DFT results

monoclinic BiSbTe$_{3}$ (space group Cm), Cm configuration, 56% heteroatomic pairs; PBE+D3(BJ); energy relative to the Cm order with 41% unlike pairs 1.382 meV/atom